HSE06-D3(BJ)//r²SCAN+rVV10 with a CCSD(T) cluster correction gives the etch step (*Si)(*SiH)2SiH + NH3(g) → (*SiH)2SiH(NH2) + *SiH (NH3 breaking the Si-Si back bond) on H/Si(110) at a coverage of one H on every top-layer Si atom (cell area 1.25 nm²) (remark: not checked against measurements) an adsorption energy before reaction (negative if bound) of -0.13 eV and a reaction energy (from the separated reactants to the product) of 0.25 eV.

RPBE//r²SCAN+rVV10 predicts that the etch step HF(g) → F (on 1 Ga) + H (on 1 O) (HF splitting its H-F bond, starting over Ga and O) on fluorinated β-Ga2O3(010), with 2.9 terminal F and 8.7 bridging F per nm² (1.37 nm² cell) (remark: not checked against measurements; the surface is metastable, as it has a lower form) has an adsorption energy before reaction (negative if bound) of -0.71 eV, a reaction energy (from the separated reactants to the product) of 0.07 eV and an energy of the same dissociation (from the separated reactants to its lowest product found, which may be bonded otherwise than in the equation) of -0.32 eV.

HSE06-D3(BJ)//r²SCAN+rVV10 predicts that the etch step (*O)3Si(OH) + HF(g) → (*O)3SiF + H2O(g) (HF replacing OH, with a neighbouring group of the surface as the proton's relay) on α-cristobalite SiO2(101) with 4.9 ≡Si-OH per nm² (one OH per surface Si bearing it) (1.63 nm² supercell) (remark: not checked against measurements) has an adsorption energy before reaction (negative if bound) of -0.67 eV, a reaction energy (from the separated reactants to the separated products) of -0.24 eV, a reaction energy (from the separated reactants to the separated products, at the best site found) of -0.32 eV, a reaction energy (from the separated reactants to the adsorbed products, before desorption) of -0.47 eV and a desorption energy of the gaseous product of 0.23 eV.

RPBE//r²SCAN+rVV10 predicts that the etch step *Hf + *NH2 + HCl(g) → *Hf-Cl + NH3(g) (HCl turning NH2 into NH3) on aminated monoclinic HfO2(001), with 3.8 bridging NH2 and 3.8 bridging OH per nm² (1.06 nm² cell) (remark: not checked against measurements; the surface is metastable, as it has a lower form) has an adsorption energy before reaction (negative if bound) of 0.03 eV, a reaction energy (from the separated reactants to the separated products) of -0.60 eV, a reaction energy (from the separated reactants to the separated products, at the best site found) of -0.58 eV and a reaction energy (from the separated reactants to the adsorbed products, before desorption) of -0.88 eV.

HSE06-D3(BJ)//r²SCAN+rVV10 predicts that the etch step (*N)2SiF2 + MeOH(g) → (*N)SiF2(OCH3) + *NH (MeOH breaking the Si-N back bond; once the site has reacted with 1 HF; the site also has a dative bond to *NH2) on β-Si3N4(0001) surface with 6.0 NH2 groups and 6.0 NH groups per nm² (cell area 1.50 nm²) (remark: not checked against measurements) has an adsorption energy before reaction (negative if bound) of -0.55 eV.

rev-vdW-DF2//r²SCAN+rVV10 predicts that the ligand transfer F* + SiCl3(CH3) → Cl* + SiFCl2(CH3), which hands Cl to a top Zn atom (originally bonded to 4 F and 1 O) on fluorinated (10-10) facet of wurtzite-phase ZnO carrying 11.9 F per square nanometre (1.34 nm² supercell) (remark: not checked against measurements; the surface is metastable, as it has a lower form) has an adsorption energy before reaction (negative if bound) of -0.43 eV, a reaction energy (from the separated reactants to the separated products) of -0.99 eV, a reaction energy (from the separated reactants to the adsorbed products, before desorption) of -0.76 eV and a desorption energy of the gaseous product of -0.23 eV.

rev-vdW-DF2//r²SCAN+rVV10 predicts that the reaction SiH3CH3(g) → SiH2CH3* + H* (dissociative adsorption) at two bonded surface atoms (bare Ge and bare Ge) on otherwise H-saturated Si(110) (1.25 nm² supercell) (remark: not checked against measurements) has an adsorption energy before reaction (negative if bound) of -0.39 eV and a reaction energy (from the separated reactants to the product) of -1.46 eV.

rev-vdW-DF2//r²SCAN+rVV10 predicts that the reaction GeH4(g) + H* → GeH3* + H2(g) (exchange with a surface group; the molecule's Ge atom gives one of its own H atoms to the leaving group, and takes the surface's) at a surface Si atom on H-terminated Si(001)-(2×1) with one subsurface P atom directly below the reaction site (2.36 nm² supercell) (remark: not checked against measurements) has an adsorption energy before reaction (negative if bound) of -0.20 eV and a reaction energy (from the separated reactants to the separated products, at the best site found) of -0.33 eV.

RPBE//r²SCAN+rVV10 gives the ligand transfer F* + AlCl(CH3)2 → CH3* + AlFCl(CH3), which hands CH3 to a top Zn atom (originally bonded to 5 F) on (110) ZnF2 surface (1.65 nm² supercell) (remark: not checked against measurements) an adsorption energy before reaction (negative if bound) of -0.40 eV, a reaction energy (from the separated reactants to the separated products) of 0.26 eV, a reaction energy (from the separated reactants to the adsorbed products, before desorption) of -0.36 eV, a desorption energy of the gaseous product of 0.63 eV and a reaction energy (from the separated reactants to the separated products, in the surface's lowest form found) of -0.49 eV.

r²SCAN+rVV10 gives the reaction SiH2Cl2(g) → SiHCl2* + H* (dissociative adsorption) at neighbouring atoms of two dimers in one row (bare Ge and bare Ge) on adsorbate-free Ge(001)-(2×1) (2.56 nm² supercell) (remark: not checked against measurements) an adsorption energy before reaction (negative if bound) of -0.53 eV and a reaction energy (from the separated reactants to the product) of -1.47 eV.

rev-vdW-DF2//r²SCAN+rVV10 gives the reaction Si2H6(g) → SiH3* + SiH3* (dissociative adsorption; SiH3 goes to the As atom and SiH3 to the Si atom) at the two atoms of one dimer (bare Si and bare As) on otherwise H-covered Si(001)-2×1 (2.36 nm² cell) (remark: not checked against measurements) an adsorption energy before reaction (negative if bound) of -0.36 eV and a reaction energy (from the separated reactants to the product) of -0.59 eV.

HSE06-D3(BJ)//r²SCAN+rVV10 predicts that the reaction N-H* + SiMe3(NMe2) → N-SiMe3* + HNMe2 (first ligand exchange) on NH2/H-terminated AlN(10-10), with one NH2 per surface Al and one H per surface N (0.93 nm² supercell) (remark: not checked against measurements) has an adsorption energy before reaction (negative if bound) of -0.64 eV, a reaction energy (from the separated reactants to the separated products) of -0.35 eV, a reaction energy (from the separated reactants to the adsorbed products, before desorption) of -0.76 eV and a desorption energy of the gaseous product of 0.42 eV.

r²SCAN+rVV10 predicts that the reaction AsH3(g) + CH3* → AsH2* + CH4(g) (exchange with a surface group; the molecule's H atom bonds to the surface group's C atom, and the rest of the molecule stays on the surface) at a surface Ga atom at the trench's edge on otherwise adsorbate-free β2(2×4) GaAs(001) (H on an adjacent As, 2.55 nm² surface cell) (remark: not checked against measurements) has an adsorption energy before reaction (negative if bound) of -0.66 eV, a reaction energy (from the separated reactants to the separated products) of -0.27 eV, a reaction energy (from the separated reactants to the adsorbed products, before desorption) of -0.52 eV and a desorption energy of the gaseous product of 0.25 eV.

rev-vdW-DF2//r²SCAN+rVV10 gives the reaction RuCp2 → Ru(C5H5)* + C5H5* (dissociative adsorption) on clean Al(111) (1.10 nm² supercell) (remark: not checked against measurements) an adsorption energy before reaction (negative if bound) of -0.53 eV, a reaction energy (from the separated reactants to the product) of -1.58 eV and a reaction energy (from the separated reactants to the product, at the best site found) of -1.81 eV.

r²SCAN+rVV10 predicts that the reaction BH3 → BH2* + H* (dissociative adsorption) on bare Ir(111) (1.02 nm² cell) (remark: not checked against measurements) has an adsorption energy before reaction (negative if bound) of -2.96 eV.

rev-vdW-DF2//r²SCAN+rVV10 gives the ligand transfer F* + SiCl4 → Cl* + SiFCl3, which hands Cl to a top Al atom (originally bonded to 3 O and 3 F; already with 1 Cl in place of as many F) on surface-fluorinated α-Al2O3(0001), 15.3 F nm⁻² (1.37 nm² supercell) (remark: not checked against measurements) an adsorption energy before reaction (negative if bound) of -0.28 eV and a reaction energy (from the separated reactants to the separated products, in the surface's lowest form found) of 0.79 eV.

r²SCAN+rVV10 gives the reaction HfCl4 → HfCl3* + Cl* (dissociative adsorption) on bare hexagonal La2O3(0001) (1.20 nm² supercell) (remark: not checked against measurements) an adsorption energy before reaction (negative if bound) of -2.88 eV, a reaction energy (from the separated reactants to the product) of -2.21 eV and a reaction energy (from the separated reactants to the product, at the best site found) of -3.07 eV.

HSE06-D3(BJ)//r²SCAN+rVV10 with a ωB97M-V cluster correction gives the reaction SiH2Cl2(g) → SiH2Cl* + Cl* (dissociative adsorption; SiH2Cl goes to the Si atom and Cl to the Ga atom) at the two atoms of one dimer (bare Si and bare Ga) on otherwise H-passivated Si(001)-2×1 surface (2.36 nm² supercell) (remark: not checked against measurements) an adsorption energy before reaction (negative if bound) of -0.53 eV and a reaction energy (from the separated reactants to the product) of -1.04 eV.

RPBE//r²SCAN+rVV10 gives the reaction N-GaMe2* + H → N-GaMe(CH2)* + H2 (hydrogen abstraction by a radical; following N-H* + GaMe3 → N-GaMe2* + CH4; the grafted Ga is bonded to one N and one NH2 of the surface) on GaN(10-10), with one NH2 on each top Ga and one H on each top N (0.99 nm² cell) (remark: not checked against measurements) an adsorption energy before reaction (negative if bound) of 0.11 eV, a reaction energy (from the separated reactants to the separated products) of -0.24 eV, a reaction energy (from the separated reactants to the separated products, at the best site found) of -0.28 eV, a reaction energy (from the separated reactants to the adsorbed products, before desorption) of -0.22 eV and a desorption energy of the gaseous product of -0.02 eV.

r²SCAN+rVV10 predicts that the etch step Cl2(g) → Cl (on 1 Mg) + Cl (on 1 O) (Cl2 breaking its Cl-Cl bond) on bare MgO(100) (1.41 nm² cell) (remark: not checked against measurements) has an adsorption energy before reaction (negative if bound) of -0.74 eV and a reaction energy (from the separated reactants to the product) of -0.05 eV.

RPBE//r²SCAN+rVV10 predicts that the etch step NF3(g) → F (on 1 W) + NF2 (on 1 W) (NF3 breaking its N-F bond) on bare W(110) (1.13 nm² cell) (remark: not checked against measurements) has an adsorption energy before reaction (negative if bound) of 0.23 eV and a reaction energy (from the separated reactants to the product) of -3.24 eV.

RPBE//r²SCAN+rVV10 predicts that the reaction SiH3CH3(g) → SiH2CH3* + H* (dissociative adsorption; SiH2CH3 goes to the C atom and H to the Si atom) at an atom of a step's edge and a top atom bonded to it (bare Si and bare C) on otherwise H-passivated 4H-SiC(000-1) surface with bilayer-high steps (2.62 nm² supercell) (remark: not checked against measurements) has an adsorption energy before reaction (negative if bound) of 0.21 eV and a reaction energy (from the separated reactants to the product) of -2.24 eV.

ωB97M-V//r²SCAN+rVV10 predicts that the reaction SiHCl3(g) → SiHCl2* + Cl* (dissociative adsorption) at the two atoms of one dimer (bare Si and bare Si) on otherwise H-covered Si0.75Ge0.25(001)-2×1, strained to the lattice of Si (−1.0%) (2.36 nm² cell) (remark: not checked against measurements; one random arrangement of the alloy) has an adsorption energy before reaction (negative if bound) of -0.46 eV and a reaction energy (from the separated reactants to the product) of -2.54 eV.

r²SCAN+rVV10 gives the reaction O-H* + SiH(NMe2)3 → O-SiH(NMe2)2* + HNMe2 (first ligand exchange) on hydroxylated monoclinic ZrO2(-111), with 4.5 bridging OH per nm² (1.33 nm² cell) (remark: not checked against measurements; a more strongly bound state lies off this path) an adsorption energy before reaction (negative if bound) of -1.08 eV.